Simulation summary

## amorphous Si3N4 with an amorphous Al2O3 overlayer, model's 4 N atoms bonded to two Al and two Si in the amorphous Si3N4 in a stack
PBEsol on HSE06 geometries results
remark: atoms' shifts narrowly missed their lab check; one small model of the interface
mean initial-state N 1s binding-energy shift (relative to the mean line inside the amorphous Si3N4): 0.58 eV
lowest initial-state N 1s binding-energy shift (relative to the mean line inside the amorphous Si3N4): 0.08 eV
highest initial-state N 1s binding-energy shift (relative to the mean line inside the amorphous Si3N4): 1.04 eV

## amorphous HfO2 sandwiched between TaN(001) electrodes, model's 3 N atoms bonded to four Ta and one Hf in the electrode in a stack
PBEsol on r²SCAN geometries results
remark: atoms' shifts narrowly missed their lab check; one small model of the interface
mean initial-state N 1s binding-energy shift (relative to the mean line inside the electrode): -0.76 eV
lowest initial-state N 1s binding-energy shift (relative to the mean line inside the electrode): -0.86 eV
highest initial-state N 1s binding-energy shift (relative to the mean line inside the electrode): -0.66 eV

## Si4O5N2-on-silicon system with (001) substrate orientation, model's 2 N atoms bonded to two Si and one H in the amorphous Si4O5N2 in a stack
PBEsol on HSE06 geometries results
remark: atoms' shifts narrowly missed their lab check; one small model of the interface
mean initial-state N 1s binding-energy shift (relative to the mean line inside the amorphous Si4O5N2): -0.04 eV
lowest initial-state N 1s binding-energy shift (relative to the mean line inside the amorphous Si4O5N2): -0.23 eV
highest initial-state N 1s binding-energy shift (relative to the mean line inside the amorphous Si4O5N2): 0.14 eV

## a-HfO2 and a-SiO2 between two TiN(001) electrodes (+1.7 O/nm²), model's 20 N atoms bonded to five Ti in the electrode in a stack
PBEsol on r²SCAN geometries results
remark: atoms' shifts narrowly missed their lab check; one small model of the interface
mean initial-state N 1s binding-energy shift (relative to the mean line inside the electrode): -0.47 eV
lowest initial-state N 1s binding-energy shift (relative to the mean line inside the electrode): -0.65 eV
highest initial-state N 1s binding-energy shift (relative to the mean line inside the electrode): -0.23 eV

## Si3N4 on polar Al0.25Ga0.75N surfaces, model's 3 N atoms bonded to two Si, one Ga and one H in the amorphous Si3N4 in a stack
PBEsol on HSE06 geometries results
remark: atoms' shifts narrowly missed their lab check; one small model of the interface; includes this model's interface dipole
mean initial-state N 1s binding-energy shift (relative to the mean line inside the Al0.25Ga0.75N): 0.63 eV
lowest initial-state N 1s binding-energy shift (relative to the mean line inside the Al0.25Ga0.75N): 0.03 eV
highest initial-state N 1s binding-energy shift (relative to the mean line inside the Al0.25Ga0.75N): 1.11 eV

## coherently strained Al0.25Ga0.75N on GaN(0001), model's 4 N atoms bonded to four Ga in the Al0.25Ga0.75N in a stack
PBEsol on HSE06 geometries results
remark: atoms' shifts narrowly missed their lab check; one small model of the interface; the alloy is an ordered stand-in; includes this model's interface dipole
mean initial-state N 1s binding-energy shift (relative to the mean line inside the GaN): 0.01 eV
lowest initial-state N 1s binding-energy shift (relative to the mean line inside the GaN): 0.01 eV
highest initial-state N 1s binding-energy shift (relative to the mean line inside the GaN): 0.01 eV

## Al2O3 film on the GaN(0001) substrate, model's 12 N atoms bonded to three Ga and one Al in the GaN in a stack
PBEsol on HSE06 geometries results
remark: atoms' shifts narrowly missed their lab check; one small model of the interface; the glass has partly ordered
mean initial-state N 1s binding-energy shift (relative to the mean line inside the GaN): -0.25 eV
lowest initial-state N 1s binding-energy shift (relative to the mean line inside the GaN): -0.38 eV
highest initial-state N 1s binding-energy shift (relative to the mean line inside the GaN): -0.01 eV

## HfO2 on GaN(0001), model's 3 N atoms bonded to three Ga and one H in the GaN in a stack
PBEsol on HSE06 geometries results
remark: atoms' shifts narrowly missed their lab check; one small model of the interface
mean initial-state N 1s binding-energy shift (relative to the mean line inside the GaN): 0.11 eV
lowest initial-state N 1s binding-energy shift (relative to the mean line inside the GaN): -0.20 eV
highest initial-state N 1s binding-energy shift (relative to the mean line inside the GaN): 0.31 eV